First-principles data

Calculations on the product adduct in the gas-phase ligand-exchange reaction of GaF3 with GeH4 to give GaHF2 and GeH3F (singlet state) with PW6B95-D3(BJ)//ωB97X-D3(BJ) (remark: not checked against measurements) yield an enthalpy minus the summed enthalpies of the isolated reactants, all at 298 K of -75.2 kJ mol⁻¹.
With r2SCAN, we obtain for the C–Mg complex (C_O–Mg_Hf) in monoclinic HfO2 in P21/c (charge -2, on the O site with 3 Hf at 2.04 to 2.14 Å, atom: Mg with 6 O at 2.02 to 2.30 Å, part of the defect) a ground-state Bader charge of Mg of 1.70 e.
With DD-PBE0 on HSE06 geometries, we obtain for the Ga–Zn complex (Ga_Al–Zn_Al) in 2H-AlN (q = +1, S = 1, approx. Cs point group) a total spin-up minus spin-down population of the Al atoms of 0.00 electrons, a total spin-up minus spin-down population of the Ga atoms of 0.00 electrons, a total spin-up minus spin-down population of the N atoms of 1.90 electrons and a total spin-up minus spin-down population of the Zn atoms of 0.10 electrons.
Calculations on the [VO(NO3)(H2O)4]⁺ cation in water (distorted octahedral, doublet, ligand bound by 1 O; ligand, in any protonation state: nitrate) with B3LYP-D4/C-PCM with no outer waters yield a largest harmonic vibrational wave number ν̃ of 3834 cm⁻¹.
With PBEsol on HSE06 geometries, we obtain for the Sb–vacancy pair (Sb_Ge–V_Ge) in diamond-cubic Ge in Fd-3m (at the measured lattice, charge -1, spin 1, about C3v symmetry, nucleus: Ge with 4 Ge at 2.45 to 2.50 Å, 2.5 Å from the atom with the most spin, mean of 6 alike) (remark: the ground state is unsure; probably depends on the cell's size; the isotropic part lacks core polarization) a ⁷³Ge Fermi contact hyperfine interaction of -5.50 MHz and a ⁷³Ge axial hyperfine parameter b (defined by A∥ = a + 2b) of -1.14 MHz.
Calculations on the Al–Ge complex (Al_Y–Ge_Y) in bixbyite Y2O3 (charge state 0, total spin 1/2, Y sites with CN = 6 (avg. Y–O 2.28 Å) and CN = 6 (avg. 2.28 Å), point group ≈ C1) with HSE06 (remark: this charge is never the stable one) yield a total spin-up minus spin-down population of the Al atoms of 0.00 electrons, a total spin-up minus spin-down population of the Ge atoms of 0.50 electrons, a total spin-up minus spin-down population of the O atoms of 0.47 electrons and a total spin-up minus spin-down population of the Y atoms of 0.03 electrons.
Calculations on a Zn atom (bonded to 4 O; 3.90 Å from the defect) at an O vacancy with two H 4.1 and 4.2 Å away (charge 0; as two H on metals; the missing O was bonded to 4 In; the metals nearest to the vacant site are In at 2.3 Å, In at 2.6 Å, In at 2.6 Å, In at 2.8 Å and Zn at 3.0 Å) in a-In-Zn-O (cation ratio In:Zn = 1:2) with r2SCAN (remark: not checked against measurements; a learned potential made the glass; with the core hole its sign may differ) yield a ΔE_B(Zn 1s, initial state) with respect to the pristine-film Zn average of 0.12 eV and an initial-state chemical shift of the Zn 1s XPS binding energy from the same atom's defect-free value of 0.01 eV.
With PBE0-D3(BJ)/SMD//B3LYP-D4 with no outer waters, we obtain for the aqueous equilibrium [ReO3(OH)(H2O)] + C2H5NO2 ⇌ [ReO3(C2H4NO2)(H2O)] + H2O (ligand, in any protonation state: glycinate) (remark: not checked against measurements, and ωB97M-V/SMD's mean absolute error on binding constants is 9.3 log units) a log K_eq at 25 °C of 3.8.
With r2SCAN, we obtain for F doping on the O site in an amorphous HfO2 capacitor stack with Ru(0001) electrodes on both sides (in a-HfO2, 4.0 Å from the outermost atomic plane of the electrode at interface 1, coordinated by 3 Hf, 10.5×10¹³ cm⁻²) (remark: one site in one model; the defect moves or rebonds away from this site; not checked against measurements) an E_form (E_F = electrode Fermi level, μ referenced to molecular F2 and O2) of -0.57 eV.
Calculations on decohesion between adjacent (111) planes in AlAs (aluminum arsenide) in F-43m with r2SCAN (remark: this method missed its lab check; may depend on the slab's thickness; leaves out plastic flow and lattice trapping) yield an ideally brittle (Griffith) mode I toughness, minimised over crack front orientation of 0.50 MPa m^0.5 and a mode I critical stress intensity factor from the Griffith criterion, maximized over crack-front directions of 0.51 MPa m^0.5.
With RPBE on r²SCAN+rVV10 geometries, we obtain for the short-circuited Re(0001)/Pca2_1-HfO2(111)/Re(0001) heterostructure (6 cation layers thick, hcp Re strained to match the film, abrupt interfaces, single domain, polarization relative to cubic fluorite) (remark: the same calculation in r2SCAN+rVV10 missed its lab check; includes any change in the interface's bonding) a ferroelectric modulation of the electron barrier height (polarisation away from minus towards the electrode) of -0.18 eV.
Calculations on Mg6 cluster on Rh(111) (lowest total energy among the structures sampled, no cluster-surface reaction) with RPBE (remark: the same calculation in r2SCAN+rVV10 missed its lab check; a larger cell may hold a lower, longer shape; the program warned about an electronic state) yield an energy per atom to break the cluster up completely into isolated adatoms on the surface of 0.00 eV, an energy cost of splitting off one atom as an isolated adatom of 0.00 eV, an E_f/atom, referenced to the bulk metal of -0.74 eV, a cluster binding energy per atom with respect to atoms in vacuum (> 0 if bound) of 2.07 eV, an energy to split into supported clusters of 4 and 2 atoms of 0.03 eV and an energy to split into supported clusters of 3 and 3 atoms of -0.10 eV.
Calculations on an In atom (bonded to 5 O; 3.21 Å from the defect) at an O vacancy holding two H (charge +2; as one H on metal and a hydroxyl; the missing O was bonded to 1 In and 2 Ga; nearest metals Ga at 1.8 Å, Ga at 2.0 Å, In at 2.6 Å, In at 3.3 Å and In at 3.3 Å) in a-In-Ga-O (cation ratio In:Ga = 2:1) with r2SCAN (remark: such values missed their lab check, which had only other elements; a learned potential made the glass; includes a lasting rearrangement of the glass) yield a C_Q(¹¹⁵In) of 151 MHz and a quadrupolar asymmetry of 0.05.
Calculations on an O atom (in CrHO3; bonded to Cr; one of 2 alike) of the adsorbed product of the step O-CrO2Cl* + H2O → O-CrO2(OH)* + HCl (earlier: CrO2Cl2 binds at O-H and loses Cl as HCl) on α-cristobalite SiO2(101) surface with 4.9 single silanol groups per nm² (surface coverage 0.61 nm⁻²) with r²SCAN on r²SCAN+rVV10 geometries (remark: the product may have lower forms; less sure, as electrons probably drifted into a level that the hole pulls down) yield a q_Bader(O) with the core hole (hole charge included) of -0.41 e and an extra electrons in the adsorbate's Bader volumes with the core hole relative to the ground state (overestimate of charge transfer) of 0.34.
Calculations on the gas-phase proton-transfer reaction TaH2Br3 + H2 → TaH3Br2 + HBr with PBE0-D3(BJ)//ωB97X-D3(BJ) (remark: the same calculation in ωB97M-V missed its lab check on transition metals' reaction enthalpies) yield a ΔH of reaction at 298 K of 144.2 kJ mol⁻¹.
With r²SCAN on r²SCAN+rVV10 geometries, we obtain for a free-standing (001) film of 6 cation layers cut from antipolar orthorhombic (Pbca) ZrO2 (indexed on a 10.1 × 5.3 × 5.1 Å cell, bare, doped with 2 Gd for Zr and 1 O vacancy per 53 Å² cell, dopants in the second cation layer) (remark: the same calculation in r2SCAN+rVV10 missed its lab check; the doped film is only metastable with the dopants in the middle; includes a rearrangement of a face with the dopants in the middle) an E_seg relative to the slab center (negative favors segregation) of -0.584 eV per Gd.
With ωB97M-V with measured sublimation enthalpies and rev-vdW-DF2's formation energy of the solid, we obtain for the reaction Ni(Me-amd)2(g) + 2 Al(CH3)3(g) → NiAl(s) + Al(Me-amd)(CH3)2(g) + CH3NC(CH3)NCH2(g) + 1/2 H2(g) + 4 CH3(g) (Me-amd: N,N'-dimethylacetamidinate) (remark: this method missed its lab check) a reaction enthalpy ΔH at T = 298 K of 4.26 eV.
Calculations on an adlayer of CHC on Al-terminated Ni2Al3(10-11) (1.21 nm² cell) with rev-vdW-DF2 (remark: at best metastable in rev-vdW-DF2) yield a surface work function at 7.4 adsorbates/nm² of 3.74 eV, a q_Bader per adsorbate (average, 7.4 nm⁻²) of -1.68 e, a surface work function at 8.3 adsorbates/nm² of 3.26 eV and a q_Bader per adsorbate (average, 8.3 nm⁻²) of -1.43 e.
With r²SCAN with HSE06 band edges, we obtain for Re substituting for Li in trigonal LiNbO3 (remark: spin-orbit coupling matters here, and is left out; less sure for a partly filled d or f shell; an unsure finite-size correction; a charge may not be stable; the host's gap is unsure) a charge-state transition level (5+/4+) referenced to the VBM of 2.34 eV and a charge-state transition level (5+/4+) under the CBM of 2.69 eV.
With r²SCAN+rVV10 + transition-state theory with a kT/h prefactor, we obtain for a Ge dangling bond (backed by three O) near the interface of GeO2 on Ge(001) (3.7 Å into the amorphous GeO2 from interface 2, total charge 0, reaction: Ge-H + NH3 → Ge-NH2 + H2) (remark: one path at one site in one model; the bonds that change differ from those named; more than one step, with one saddle converged; not checked against measurements) a log10(k_forward [s⁻¹]), ZPE included, at 125 °C of -1.8 and a log10(k_forward [s⁻¹]), ZPE included, at 400 °C of 4.4.
With HSE06 on r²SCAN geometries, we obtain for Mo-doped ZnO (P63mc, 6.25% of Zn sites substituted, 2.6×10²¹ cm⁻³) (periodic neutral doping, host r2SCAN lattice, single mirror plane at the site, without spin-orbit coupling) (remark: this method missed its lab check; another form is close in energy, and other methods may prefer it) a conductivity effective mass along c (pristine host, rigid-band model, same electron density) of 0.538 m₀ and a free-carrier optical mass for light polarized perpendicular to c (rigid-band host, equal electron concentration) of 0.557 m₀.
With r²SCAN on HSE06 geometries, we obtain for the F–H complex (F_O–H_i) in zircon (ZrSiO4) (q = +1, S = 1/2, approximately C1 symmetry) (remark: this charge is never the stable one) a total spin-up minus spin-down population of the F atoms of 0.03 electrons, a total spin-up minus spin-down population of the H atoms of 0.01 electrons, a total spin-up minus spin-down population of the O atoms of 0.18 electrons, a total spin-up minus spin-down population of the Si atoms of 0.02 electrons and a total spin-up minus spin-down population of the Zr atoms of 0.76 electrons.
Calculations on B trapped at a vacancy of N in WN in Pm-3m (B next to 6 W, including the vacancy's formation, B taken from B2H6 with release of H2, removed N referred to the pure element) with r²SCAN+rVV10 on rescaled r²SCAN geometries (remark: not checked against measurements; a site further from the vacancy may bind it more) yield a solution energy without ZPE correction of 3.05 eV and a zero-point-corrected dissolution energy (zero-point term from r²SCAN) of 2.75 eV.
Calculations on a hydroxyl's O at interstitial H (charge +1) in amorphous phase of InGaZnO4 (270 K/ps quench) with LAK with a full core hole on r²SCAN geometries (remark: such values missed their lab check; a learned potential made the glass; some sites include a lasting rearrangement of the glass) yield a site-averaged O K-edge NEXAFS centroid for the 7 atoms with a first coordination shell of 2 In and 1 Zn (528–548 eV window, 1 eV broadening, calibrated to the experimental peak position of ZnO) of 539.22 eV, a site-averaged O K-edge NEXAFS centroid for the 4 atoms with a first coordination shell of 1 In and 1 Ga (528–548 eV window, 1 eV broadening, calibrated to the experimental peak position of ZnO) of 539.31 eV, a site-averaged O K-edge XANES centroid for O coordinated by 1 In + 1 Ga + 1 Zn (6 sites, range 528–548 eV, broadening 1 eV, aligned to the experimental ZnO peak) of 539.61 eV, a site-averaged O K-edge NEXAFS centroid for the 6 atoms with a first coordination shell of 1 In and 2 Zn (528–548 eV window, 1 eV broadening, calibrated to the experimental peak position of ZnO) of 539.36 eV, a mean shift of the O K-edge absorption onset relative to the same atom in the defect-free structure (36 sites) of 1.95 eV and an O K-edge absorption onset shift relative to the same atom without the defect, minimum over 36 sites of 1.08 eV.